Relaxed structures from a DFT study of a Si vacancy near the interface of Al2O3 on 4H-SiC(0001)

They can include metastable forms and reference structures, such as a clean host or a free molecule. Learned potentials proposed many of the starting structures, and made any amorphous part.

A periodic cell (Al50C75H4O81Si74, charge +1, net moment 1 μB), relaxed in r2SCAN:
284
Lattice="11.0974 0 0 -0.4268 11.0892 0 0.2194 0.2714 24.2736" pbc="T T T"
C 8.138 0.779 0.151
C 10.294 3.062 0.229
C 7.29 3.733 0.225
C 4.266 4.419 0.193
C 6.463 6.651 0.236
C 0.409 8.192 0.201
C 5.554 9.615 0.198
C 0.021 0.076 0.304
C 5.147 1.502 0.338
C 3.404 7.498 0.296
C 8.648 8.902 0.274
C 2.557 10.462 0.289
C 2.188 2.32 0.383
C 1.267 5.216 0.375
C 9.436 5.965 0.429
Si 6.445 0.246 0.821
Si 8.573 2.505 0.809
Si 4.721 6.174 0.771
Si 6.868 8.396 0.808
Si 0.429 1.826 0.882
Si 5.594 3.252 0.862
Si 7.708 5.439 0.907
Si 1.672 6.998 0.859
Si 3.892 9.198 0.904
Si 0.837 9.879 0.876
Si 8.963 10.668 0.878
Si 3.463 1.053 0.987
Si 2.616 4.04 1.002
Si 9.888 7.685 0.985
Si 10.678 4.724 1.051
C 4.72 6.212 2.715
C 6.882 8.451 2.747
C 6.407 0.277 2.781
C 3.434 1.044 2.845
C 0.465 1.795 2.778
C 8.563 2.502 2.755
C 5.597 3.242 2.785
C 7.713 5.466 2.796
C 1.722 6.945 2.771
C 9.856 7.695 2.843
C 3.85 9.181 2.796
C 0.876 9.91 2.772
C 8.978 10.662 2.785
C 2.602 4.009 2.851
C 10.694 4.724 2.884
Si 1.71 0.542 3.406
Si 9.849 1.298 3.406
Si 6.871 1.977 3.431
Si 3.899 2.779 3.432
Si 8.972 4.224 3.439
Si 6.007 4.979 3.394
Si 3.029 5.746 3.41
Si 8.136 7.205 3.412
Si 5.169 7.935 3.357
Si 2.137 8.667 3.397
Si 10.261 9.43 3.42
Si 7.267 10.189 3.443
Si 4.276 10.882 3.415
Si 0.892 3.501 3.459
Si 0.032 6.463 3.458
C 1.736 0.53 5.292
C 9.88 1.308 5.304
C 3.917 2.728 5.311
C 0.912 3.505 5.335
C 8.989 4.247 5.324
C 6.021 4.961 5.291
C 3.042 5.729 5.304
C 0.038 6.467 5.335
C 8.125 7.25 5.303
C 5.162 7.978 5.264
C 2.148 8.678 5.288
C 10.264 9.437 5.306
C 6.896 1.849 5.381
C 7.214 10.326 5.385
Si 3.413 1.032 5.906
Si 0.477 1.788 5.946
Si 5.633 3.207 5.942
Si 2.62 3.997 5.941
Si 7.718 5.5 5.931
Si 4.747 6.215 5.927
Si 1.748 6.943 5.946
Si 9.847 7.711 5.934
Si 6.854 8.51 5.939
Si 3.839 9.146 5.896
Si 0.871 9.905 5.936
Si 9.008 10.689 5.944
Si 8.594 2.515 5.953
Si 10.711 4.737 5.951
C 6.853 0.424 6.071
C 6.529 0.332 7.607
C 3.503 1.024 7.765
C 0.505 1.78 7.821
C 8.605 2.538 7.828
C 5.63 3.282 7.807
C 2.636 4.006 7.815
C 10.733 4.744 7.829
C 7.746 5.501 7.807
C 4.763 6.235 7.805
C 1.773 6.958 7.822
C 9.873 7.713 7.806
C 6.886 8.448 7.804
C 3.909 9.214 7.767
C 0.918 9.907 7.811
C 9.036 10.671 7.815
Si 8.181 0.809 8.431
Si 5.231 1.536 8.359
Si 2.217 2.282 8.433
Si 4.346 4.504 8.44
Si 3.482 7.46 8.436
Si 8.595 8.944 8.444
Si 5.635 9.707 8.388
Si 2.619 10.415 8.442
Si 10.745 11.14 8.449
Si 10.312 3.014 8.452
Si 7.336 3.791 8.461
Si 1.346 5.23 8.463
Si 9.452 5.996 8.452
Si 6.473 6.724 8.455
Si 0.482 8.182 8.456
C 5.211 1.547 10.242
C 8.141 0.795 10.321
C 2.231 2.284 10.335
C 10.3 2.996 10.329
C 4.348 4.5 10.329
C 9.471 6.011 10.32
C 6.479 6.721 10.333
C 3.477 7.466 10.331
C 0.496 8.171 10.344
C 8.592 8.95 10.313
C 5.61 9.691 10.303
C 2.626 10.431 10.334
C 10.751 11.126 10.328
C 7.343 3.81 10.37
C 1.349 5.215 10.363
Si 3.521 1.067 10.932
Si 0.508 1.77 10.909
Si 8.576 2.515 10.9
Si 5.642 3.27 10.906
Si 2.647 4.011 10.943
Si 4.78 6.237 10.94
Si 3.909 9.19 10.932
Si 9.015 10.666 10.91
Si 6.432 0.31 10.96
Si 10.706 4.74 10.954
Si 7.796 5.559 11.037
Si 1.771 6.935 10.961
Si 9.87 7.732 10.969
Si 6.887 8.446 10.976
Si 0.928 9.887 10.957
H 0.565 1.733 12.382
H 4.736 6.217 12.43
O 10.586 4.686 12.536
O 9.079 10.746 12.542
O 6.212 0.371 12.59
O 3.66 1.157 12.607
O 8.45 2.445 12.558
O 5.617 3.187 12.575
O 2.786 4.016 12.622
O 1.852 6.883 12.621
O 9.748 7.912 12.619
O 6.907 8.323 12.576
O 3.822 9.285 12.576
O 0.917 9.683 12.597
O 7.989 5.737 12.663
Al 4.283 10.834 13.461
Al 4.024 2.902 13.552
Al 8.095 7.448 13.553
Al 6.915 2.356 13.741
Al 9.375 4.105 13.675
Al 1.987 8.476 13.693
Al 10.158 9.438 13.704
Al 9.576 1.05 13.758
Al 2.562 5.42 13.935
O 10.347 2.622 14.129
O 10.499 11.124 14.402
O 7.972 1.031 14.606
O 5.147 1.941 14.621
O 7.744 3.774 14.577
O 8.678 8.928 14.616
O 2.721 10.127 14.579
O 3.945 4.395 14.722
O 2.87 7.084 14.729
O 0.456 8.744 14.774
O 2.058 1.692 14.865
Al 1.114 11.068 14.866
O 1.272 4.557 14.959
Al 0.722 2.806 15.06
O 9.767 5.231 15.057
O 5.165 10.458 15.119
O 7.62 6.827 15.233
Al 7.938 5.14 15.723
Al 6.692 11.181 15.778
Al 0.141 5.496 15.981
Al 3.83 9.614 16.05
Al 4.741 1.387 16.238
Al 8.141 8.386 16.222
Al 4.445 4.403 16.414
Al 2.841 7.166 16.49
O 10.965 2.386 16.631
O 0.977 6.891 16.639
Al 0.371 8.618 16.607
O 0.593 10.683 16.609
O 6.236 4.385 16.75
O 4.534 8.004 16.815
O 2.312 8.887 16.84
O 6.399 1.384 16.888
O 7.361 10.014 16.905
O 3.475 11.122 17.006
O 4.052 2.782 17.129
O 9.699 8.465 17.147
O 8.876 5.056 17.319
O 3.255 5.537 17.265
Al 0.236 0.941 17.566
O 0.342 4.7 17.634
Al 6.852 2.949 17.686
Al 10.035 3.564 17.747
O 7.289 7.442 17.716
Al 1.929 10.446 17.845
O 8.529 2.613 18.083
Al 5.625 7.775 18.2
O 1.85 1.101 18.378
Al 1.875 5.172 18.409
Al 8.637 6.467 18.361
Al 3.281 2.122 18.575
O 0.573 9.067 18.618
O 9.662 11.214 18.551
Al 7.11 10.31 18.687
O 5.537 9.473 18.896
Al 9.889 9.074 18.971
O 10.631 2.607 19.232
O 2.378 3.56 19.205
O 2.697 9.987 19.341
Al 9.147 1.455 19.401
O 6.161 3.454 19.355
O 9.812 7.239 19.421
O 4.595 1.185 19.477
O 5.353 6.453 19.513
O 7.358 0.81 19.56
O 8.179 9.303 19.618
O 1.688 6.433 19.682
Al 4.303 10.467 19.674
O 8.128 5.503 19.772
Al 1.773 8.419 19.831
Al 6.468 5.109 19.945
Al 1.011 2.832 20.109
Al 5.925 2.037 20.447
O 3.364 8.121 20.625
Al 9.424 6.285 20.923
O 1.51 1.36 21.049
Al 4.42 6.882 21.049
O 10.193 9.687 20.975
O 9.604 1.154 21.208
O 0.669 4.171 21.189
Al 1.496 5.806 21.425
Al 8.497 9.183 21.413
O 4.496 10.328 21.444
Al 11.145 0.258 21.493
O 1.355 9.101 21.519
O 4.424 2.551 21.61
O 3.417 5.469 21.616
O 11.015 6.842 21.736
O 8.272 7.392 21.719
O 7.196 2.333 21.805
O 6.433 5.141 21.79
O 5.713 7.873 21.863
O 9.237 4.686 22.025
Al 3.011 9.33 22.043
O 7.249 10.355 21.983
Al 2.985 1.438 22.12
Al 8.247 0.936 22.391
Al 7.646 3.952 22.525
Al -0.029 8.529 22.513
Al 5.732 9.592 22.495
Al 3.942 4.059 22.619
Al 6.873 6.783 22.575
Al 10.83 4.187 22.732
O 2.74 10.961 23.045
O 9.338 9.148 23.135
O 0.347 0.355 23.154
O 2.606 2.807 23.186
O 1.212 5.24 23.223
O 3.517 8.066 23.15
H 5.349 1.766 23.516
H 9.709 6.282 23.614

A periodic cell (Al50C75H4O81Si74, charge +2), relaxed in r2SCAN:
284
Lattice="11.0974 0 0 -0.4268 11.0892 0 0.2194 0.2714 24.2736" pbc="T T T"
C 8.141 0.781 0.145
C 10.296 3.064 0.229
C 7.293 3.735 0.225
C 4.271 4.421 0.197
C 6.464 6.654 0.238
C 0.41 8.194 0.2
C 5.556 9.615 0.197
C 0.023 0.079 0.303
C 5.148 1.505 0.336
C 3.405 7.501 0.303
C 8.648 8.904 0.275
C 2.558 10.465 0.288
C 2.19 2.324 0.38
C 1.269 5.218 0.374
C 9.437 5.967 0.429
Si 6.447 0.247 0.8
Si 8.576 2.507 0.798
Si 4.724 6.177 0.771
Si 6.869 8.4 0.804
Si 0.431 1.828 0.875
Si 5.598 3.254 0.858
Si 7.71 5.442 0.903
Si 1.671 7 0.856
Si 3.892 9.201 0.9
Si 0.839 9.88 0.872
Si 8.965 10.67 0.869
Si 3.463 1.056 0.981
Si 2.619 4.043 0.999
Si 10.68 4.726 1.047
Si 9.889 7.687 0.981
C 4.723 6.214 2.719
C 6.408 0.28 2.769
C 3.436 1.047 2.845
C 0.47 1.797 2.777
C 8.569 2.503 2.754
C 5.603 3.24 2.794
C 7.713 5.469 2.797
C 1.722 6.947 2.773
C 9.856 7.697 2.843
C 6.883 8.457 2.756
C 3.851 9.184 2.801
C 0.876 9.912 2.772
C 8.982 10.667 2.785
C 2.606 4.011 2.852
C 10.694 4.725 2.885
Si 1.712 0.542 3.402
Si 9.857 1.302 3.396
Si 6.881 1.972 3.408
Si 3.9 2.781 3.432
Si 8.972 4.227 3.431
Si 6.009 4.981 3.394
Si 3.03 5.749 3.409
Si 8.137 7.207 3.411
Si 5.169 7.937 3.358
Si 2.135 8.668 3.395
Si 10.261 9.43 3.412
Si 7.272 10.2 3.421
Si 4.279 10.888 3.383
Si 0.895 3.504 3.456
Si 0.032 6.464 3.455
C 1.735 0.531 5.292
C 9.882 1.31 5.302
C 3.92 2.727 5.312
C 0.913 3.506 5.335
C 8.978 4.241 5.32
C 6.02 4.958 5.293
C 3.042 5.731 5.306
C 0.034 6.465 5.335
C 8.123 7.253 5.304
C 5.161 7.983 5.266
C 2.141 8.678 5.289
C 10.252 9.438 5.303
C 6.88 1.802 5.391
C 7.174 10.354 5.394
Si 3.411 1.031 5.909
Si 0.486 1.792 5.947
Si 2.62 4.001 5.943
Si 7.713 5.502 5.935
Si 4.744 6.214 5.931
Si 1.745 6.941 5.949
Si 9.845 7.707 5.937
Si 3.83 9.137 5.907
Si 0.869 9.908 5.939
Si 8.62 2.521 5.961
Si 5.623 3.217 5.956
Si 10.712 4.736 5.953
Si 6.849 8.496 5.952
Si 9.034 10.7 5.952
C 6.879 0.431 6.072
C 6.514 0.327 7.546
C 3.504 1.023 7.767
C 0.503 1.779 7.821
C 8.6 2.537 7.825
C 5.629 3.29 7.811
C 2.635 4.006 7.817
C 10.731 4.744 7.829
C 7.746 5.5 7.808
C 4.761 6.236 7.807
C 1.771 6.958 7.823
C 9.873 7.713 7.806
C 6.89 8.441 7.807
C 3.908 9.215 7.772
C 0.916 9.907 7.811
C 9.033 10.669 7.811
Si 8.204 0.815 8.432
Si 5.22 1.555 8.36
Si 2.215 2.284 8.441
Si 4.339 4.51 8.45
Si 3.479 7.456 8.445
Si 8.598 8.936 8.45
Si 5.637 9.685 8.388
Si 2.616 10.415 8.449
Si 10.316 3.017 8.459
Si 7.333 3.798 8.471
Si 1.344 5.23 8.469
Si 9.451 5.996 8.458
Si 6.47 6.717 8.463
Si 0.481 8.18 8.461
Si -0.346 11.139 8.457
C 5.209 1.546 10.235
C 8.13 0.792 10.304
C 2.228 2.283 10.337
C 10.295 2.993 10.329
C 4.344 4.501 10.334
C 9.468 6.011 10.321
C 6.475 6.721 10.334
C 3.474 7.465 10.334
C 0.493 8.169 10.344
C 8.59 8.948 10.312
C 5.609 9.691 10.291
C 2.622 10.429 10.334
C 10.748 11.125 10.329
C 7.339 3.811 10.372
C 1.345 5.213 10.365
Si 3.516 1.064 10.935
Si 0.505 1.769 10.915
Si 8.57 2.516 10.903
Si 5.637 3.27 10.914
Si 4.777 6.237 10.95
Si 3.907 9.189 10.934
Si 9.012 10.662 10.911
Si 6.424 0.307 10.957
Si 2.643 4.011 10.951
Si 10.702 4.74 10.958
Si 7.793 5.562 11.043
Si 1.768 6.934 10.968
Si 9.868 7.731 10.974
Si 6.885 8.446 10.978
Si 0.926 9.882 10.964
H 0.562 1.734 12.386
H 4.737 6.218 12.438
O 10.577 4.685 12.537
O 9.064 10.753 12.537
O 6.211 0.366 12.581
O 3.66 1.152 12.602
O 8.441 2.428 12.552
O 5.609 3.18 12.577
O 2.78 4.013 12.625
O 1.846 6.882 12.623
O 9.743 7.914 12.619
O 6.902 8.331 12.574
O 3.837 9.287 12.571
O 0.915 9.674 12.598
O 7.979 5.748 12.663
Al 4.287 10.829 13.466
Al 4.008 2.889 13.565
Al 8.085 7.453 13.559
Al 6.913 2.356 13.748
Al 9.381 4.107 13.691
Al 1.972 8.466 13.709
Al 10.16 9.43 13.716
Al 9.574 1.046 13.761
Al 2.561 5.415 13.947
O 10.347 2.619 14.126
O 10.508 11.121 14.388
O 7.969 1.029 14.606
O 5.145 1.929 14.619
O 7.747 3.776 14.571
O 8.671 8.932 14.616
O 2.717 10.124 14.574
O 3.943 4.388 14.725
O 2.866 7.08 14.732
O 2.068 1.707 14.845
O 0.446 8.724 14.778
Al 1.122 11.083 14.866
O 1.268 4.559 14.961
Al 0.722 2.811 15.06
O 9.767 5.234 15.063
O 5.168 10.448 15.114
O 7.616 6.828 15.234
Al 7.93 5.14 15.729
Al 6.692 11.175 15.778
Al 0.14 5.499 15.988
Al 3.832 9.611 16.048
Al 4.745 1.387 16.244
Al 8.14 8.385 16.226
Al 4.447 4.403 16.416
Al 2.845 7.166 16.495
O 10.969 2.382 16.627
Al 0.373 8.614 16.612
O 0.598 10.691 16.602
O 6.241 4.383 16.743
O 0.983 6.887 16.652
O 4.535 8.004 16.814
O 2.311 8.888 16.834
O 6.403 1.381 16.887
O 7.361 10.012 16.908
O 3.477 11.121 17.001
O 4.056 2.782 17.13
O 9.7 8.463 17.145
O 8.874 5.052 17.321
O 3.259 5.535 17.265
Al 0.24 0.943 17.571
O 0.341 4.697 17.636
Al 6.857 2.948 17.684
Al 10.036 3.561 17.746
O 7.292 7.44 17.716
Al 1.932 10.446 17.842
O 8.534 2.606 18.08
Al 5.628 7.775 18.196
O 1.856 1.099 18.38
Al 1.875 5.173 18.406
Al 8.64 6.466 18.361
Al 3.283 2.125 18.576
O 0.573 9.071 18.614
O 9.667 11.207 18.553
Al 7.109 10.309 18.688
O 5.538 9.471 18.898
Al 9.887 9.077 18.966
O 10.637 2.599 19.227
O 2.38 3.562 19.206
O 2.703 9.978 19.334
Al 9.151 1.451 19.398
O 6.166 3.453 19.352
O 9.814 7.242 19.421
O 4.596 1.185 19.477
O 5.355 6.451 19.509
O 7.359 0.81 19.564
O 8.18 9.304 19.619
O 1.689 6.434 19.68
Al 4.304 10.468 19.671
O 8.131 5.504 19.775
Al 1.772 8.421 19.829
Al 6.471 5.108 19.941
Al 1.014 2.831 20.107
Al 5.932 2.034 20.441
O 3.355 8.115 20.638
Al 9.427 6.288 20.922
Al 4.422 6.878 21.038
O 10.192 9.683 20.982
O 1.514 1.361 21.05
O 9.609 1.151 21.206
O 0.671 4.171 21.187
Al 1.499 5.807 21.42
Al 8.494 9.182 21.41
O 4.493 10.328 21.443
Al 11.152 0.255 21.49
O 1.354 9.116 21.518
O 4.43 2.552 21.612
O 3.419 5.47 21.619
O 11.019 6.843 21.737
O 8.274 7.392 21.723
O 7.199 2.333 21.805
O 6.432 5.14 21.791
O 5.709 7.869 21.863
O 9.239 4.687 22.029
Al 3.01 9.331 22.041
O 7.247 10.353 21.985
Al 2.991 1.44 22.115
Al 8.249 0.934 22.379
Al 7.648 3.953 22.518
Al -0.031 8.534 22.503
Al 5.728 9.588 22.488
Al 3.95 4.06 22.614
Al 6.872 6.782 22.57
Al 10.832 4.187 22.726
O 2.744 10.966 23.05
O 9.335 9.149 23.139
O 0.345 0.357 23.154
O 2.613 2.808 23.187
O 1.213 5.239 23.224
O 3.522 8.083 23.163
H 5.346 1.777 23.514
H 9.711 6.284 23.615

A periodic cell (Al50C75H4O81Si74, charge +4), relaxed in r2SCAN:
284
Lattice="11.0974 0 0 -0.4268 11.0892 0 0.2194 0.2714 24.2736" pbc="T T T"
C 8.163 0.808 0.132
C 10.318 3.077 0.211
C 7.31 3.767 0.203
C 4.28 4.455 0.18
C 6.494 6.695 0.226
C 0.442 8.204 0.189
C 5.582 9.657 0.207
C 0.032 0.033 0.274
C 5.164 1.534 0.33
C 3.436 7.543 0.302
C 8.707 8.914 0.261
C 2.585 10.489 0.297
C 2.206 2.325 0.379
C 1.292 5.233 0.359
C 9.463 5.988 0.42
Si 6.471 0.294 0.804
Si 8.595 2.545 0.767
Si 5.609 3.29 0.82
Si 4.741 6.206 0.767
Si 6.856 8.434 0.83
Si 0.447 1.86 0.878
Si 7.732 5.472 0.891
Si 1.71 7.016 0.859
Si 3.92 9.231 0.931
Si 0.887 9.874 0.897
Si 8.941 10.726 0.919
Si 3.493 1.072 1.011
Si 2.641 4.059 0.997
Si 10.71 4.748 1.04
Si 9.942 7.694 0.999
C 8.605 2.55 2.732
C 4.728 6.238 2.705
C 6.467 0.349 2.767
C 0.48 1.785 2.771
C 5.596 3.298 2.756
C 2.615 4.018 2.845
C 7.729 5.496 2.781
C 1.752 6.973 2.775
C 9.879 7.713 2.848
C 6.888 8.469 2.752
C 3.895 9.23 2.816
C 0.899 9.925 2.784
C 8.975 10.668 2.808
C 3.489 1.047 2.871
C 10.721 4.747 2.874
Si 6.898 2.088 3.29
Si 1.761 0.549 3.427
Si 9.857 1.312 3.4
Si 3.912 2.789 3.435
Si 9 4.272 3.419
Si 6.019 5.027 3.377
Si 3.042 5.758 3.414
Si 8.156 7.225 3.407
Si 5.168 7.946 3.374
Si 2.183 8.696 3.417
Si 10.283 9.443 3.431
Si 7.246 10.194 3.441
Si 0.908 3.51 3.451
Si 0.063 6.484 3.461
Si 4.387 10.916 3.47
C 1.787 0.544 5.311
C 9.819 1.308 5.291
C 3.951 2.751 5.312
C 0.914 3.495 5.325
C 9 4.28 5.3
C 6.033 5.012 5.272
C 3.038 5.727 5.306
C 0.053 6.48 5.334
C 8.147 7.246 5.298
C 5.159 7.924 5.282
C 2.18 8.7 5.308
C 10.244 9.461 5.312
C 7.098 10.279 5.404
C 4.545 10.911 5.415
Si 0.484 1.777 5.947
Si 8.592 2.582 5.92
Si 5.624 3.321 5.915
Si 2.625 3.999 5.945
Si 10.73 4.747 5.949
Si 7.726 5.514 5.934
Si 4.732 6.211 5.939
Si 9.859 7.719 5.939
Si 0.884 9.922 5.946
Si 3.516 1.031 5.965
Si 1.761 6.957 5.956
Si 6.834 8.406 5.957
Si 3.892 9.128 5.959
Si 8.946 10.682 5.96
C 5.91 10.953 6.093
C 6.426 0.226 7.56
C 3.447 1.022 7.813
C 0.47 1.758 7.814
C 8.533 2.496 7.779
C 5.632 3.23 7.775
C 2.614 3.98 7.816
C 10.709 4.717 7.819
C 7.731 5.473 7.803
C 4.744 6.197 7.816
C 1.752 6.931 7.83
C 9.859 7.693 7.804
C 6.864 8.405 7.816
C 3.874 9.142 7.825
C 0.898 9.888 7.817
C 9.006 10.638 7.809
Si 8.121 0.747 8.38
Si 5.165 1.495 8.368
Si 10.276 2.983 8.431
Si 4.317 4.471 8.443
Si 2.181 2.261 8.459
Si 7.307 3.768 8.465
Si 1.323 5.205 8.469
Si 9.434 5.976 8.453
Si 6.45 6.678 8.477
Si 3.451 7.414 8.479
Si 0.466 8.161 8.465
Si 8.574 8.91 8.454
Si 5.574 9.59 8.461
Si 2.593 10.389 8.467
Si 10.719 11.118 8.451
C 5.186 1.512 10.24
C 8.091 0.756 10.272
C 10.255 2.959 10.302
C 4.325 4.454 10.325
C 9.447 5.986 10.313
C 6.456 6.68 10.346
C 0.477 8.141 10.345
C 8.566 8.918 10.315
C 5.581 9.636 10.336
C 10.722 11.098 10.32
C 2.194 2.255 10.351
C 7.313 3.78 10.361
C 1.322 5.18 10.361
C 3.453 7.413 10.361
C 2.603 10.396 10.351
Si 0.472 1.74 10.914
Si 8.54 2.473 10.893
Si 5.618 3.229 10.924
Si 10.683 4.701 10.944
Si 8.987 10.638 10.909
Si 6.402 0.267 10.969
Si 3.492 1.034 10.95
Si 2.62 3.974 10.962
Si 4.761 6.182 10.968
Si 1.745 6.892 10.987
Si 9.858 7.698 10.982
Si 6.874 8.398 11.005
Si 3.872 9.137 10.97
Si 0.904 9.855 10.969
Si 7.783 5.519 11.053
H 0.495 1.717 12.385
O 8.417 2.4 12.538
O 10.56 4.653 12.519
H 4.735 6.145 12.454
O 9.047 10.742 12.53
O 6.18 0.312 12.584
O 3.641 1.125 12.611
O 5.59 3.153 12.58
O 2.763 3.995 12.627
O 1.823 6.848 12.638
O 9.738 7.887 12.619
O 6.892 8.283 12.596
O 3.78 9.238 12.605
O 0.891 9.653 12.598
O 7.99 5.708 12.667
Al 4.261 10.807 13.484
Al 3.969 2.862 13.59
Al 8.098 7.435 13.575
Al 9.364 4.111 13.694
Al 1.989 8.462 13.708
Al 10.178 9.421 13.716
Al 9.566 1.04 13.756
Al 6.901 2.359 13.76
Al 2.558 5.417 13.947
O 10.329 2.619 14.126
O 10.517 11.122 14.373
O 7.96 1.025 14.597
O 5.142 1.921 14.625
O 7.74 3.771 14.573
O 8.684 8.923 14.608
O 2.712 10.145 14.585
O 3.934 4.381 14.721
O 2.878 7.085 14.728
O 2.077 1.74 14.814
O 0.455 8.71 14.774
Al 1.129 11.113 14.862
Al 0.714 2.825 15.047
O 1.258 4.569 14.952
O 9.759 5.24 15.061
O 5.162 10.443 15.124
O 7.615 6.824 15.24
Al 7.917 5.135 15.735
Al 6.691 11.17 15.769
Al 0.137 5.508 15.982
Al 3.829 9.618 16.061
Al 8.146 8.386 16.217
Al 4.756 1.384 16.252
Al 4.452 4.405 16.407
Al 2.855 7.167 16.491
O 10.983 2.387 16.625
Al 0.39 8.611 16.595
O 0.615 10.716 16.597
O 6.249 4.387 16.736
O 0.994 6.886 16.657
O 4.537 8.015 16.818
O 2.31 8.891 16.837
O 6.414 1.375 16.895
O 7.371 10.015 16.9
O 3.48 11.13 17.02
O 4.068 2.785 17.128
O 9.715 8.472 17.128
O 8.87 5.046 17.325
O 3.271 5.538 17.258
Al 0.254 0.952 17.572
O 0.341 4.703 17.632
Al 6.873 2.952 17.67
Al 10.044 3.564 17.739
O 7.307 7.45 17.716
Al 1.933 10.451 17.848
O 8.547 2.599 18.072
Al 5.641 7.789 18.183
O 1.856 1.106 18.417
Al 1.879 5.181 18.386
Al 8.65 6.468 18.352
Al 3.292 2.135 18.568
O 0.578 9.096 18.621
O 9.691 11.207 18.566
Al 7.108 10.329 18.668
Al 9.888 9.083 18.915
O 5.549 9.481 18.904
O 10.644 2.607 19.233
O 2.392 3.57 19.204
O 6.189 3.464 19.344
O 2.723 9.971 19.33
Al 9.167 1.459 19.391
O 9.821 7.261 19.409
O 4.602 1.201 19.489
O 5.366 6.467 19.498
O 7.37 0.82 19.577
O 8.192 9.328 19.594
O 1.704 6.447 19.662
Al 4.315 10.487 19.663
O 8.142 5.53 19.785
Al 1.782 8.432 19.818
Al 6.481 5.121 19.922
Al 1.03 2.829 20.099
Al 5.963 2.043 20.422
O 3.339 8.114 20.671
Al 9.447 6.31 20.905
Al 4.439 6.892 21.014
O 10.184 9.662 21.035
O 1.511 1.37 21.11
O 9.637 1.147 21.204
O 0.702 4.179 21.183
Al 1.532 5.817 21.389
Al 8.474 9.198 21.36
O 4.49 10.354 21.448
O 1.36 9.182 21.509
Al 10.746 11.328 21.459
O 4.458 2.575 21.616
O 3.438 5.487 21.61
O -0.048 6.858 21.725
O 8.311 7.426 21.738
O 7.225 2.35 21.801
O 6.447 5.164 21.783
O 5.724 7.891 21.849
O 9.262 4.716 22.025
Al 3.018 9.355 22.035
O 7.256 10.362 21.99
Al 3.044 1.459 22.107
Al 8.267 0.947 22.356
Al 7.668 3.977 22.489
Al -0.007 8.545 22.466
Al 5.726 9.605 22.488
Al 3.97 4.082 22.598
Al 6.889 6.804 22.552
Al 10.856 4.218 22.703
O 2.731 10.991 23.071
O 2.64 2.812 23.201
O 1.237 5.261 23.219
O 3.562 8.141 23.178
O 9.31 9.146 23.19
O -0.212 11.299 23.179
H 5.35 1.785 23.508
H 9.739 6.318 23.606
